First-principles data

We ran r2SCAN+rVV10 on LiMn3S4F2 (space group P-3m1) and found that its dip position in the reflection spectrum is 530 nm and its reflectivity at the dip is 23 %. When HfZrCTe (space group No. 160) is calculated with r2SCAN, the dip position in the reflection spectrum is 470 nm and the reflectivity at the dip is 36 %. We ran r2SCAN on Ca<sub>2</sub>LaPt<sub>2</sub> (space group No. 11) and found that its dip position in the reflection spectrum is 420 nm and its reflectivity at the dip is 35 %. We ran r2SCAN on V<sub>3</sub>MoGa<sub>2</sub>C<sub>2</sub> (space group No. 156) and found that its dip position in the reflection spectrum is 560 nm and its reflectivity at the dip is 47 %. When Ba<sub>4</sub>PdZn<sub>3</sub> (space group No. 25) is calculated with r2SCAN, the dip position in the reflection spectrum is 450 nm and the reflectivity at the dip is 35 %. We ran r2SCAN+rVV10 on Ba<sub>4</sub>Ir<sub>2</sub>CuZn (space group No. 187) and found that its dip position in the reflection spectrum is 690 nm and its reflectivity at the dip is 36 %. We ran r2SCAN+rVV10 on Ba2NiSbN (space group P4/mmm) and found that its dip position in the reflection spectrum is 490 nm and its reflectivity at the dip is 31 %. When TiNiPtGa (space group No. 119) is calculated with r2SCAN, the dip position in the reflection spectrum is 450 nm and the reflectivity at the dip is 49 %. When Al<sub>8</sub>BC<sub>5</sub> (space group No. 166) is calculated with r2SCAN, the dip position in the reflection spectrum is 670 nm and the reflectivity at the dip is 11 %. When YPt3O6 (space group Cmmm) is calculated with r2SCAN, the dip position in the reflection spectrum is 510 nm and the reflectivity at the dip is 26 %. We ran r2SCAN on YHfCu<sub>2</sub>Sn<sub>2</sub> (space group No. 164) and found that its dip position in the reflection spectrum is 420 nm and its reflectivity at the dip is 40 %. We ran r2SCAN+rVV10 on Y<sub>3</sub>RhTe (space group No. 11) and found that its dip position in the reflection spectrum is 490 nm and its reflectivity at the dip is 34 %.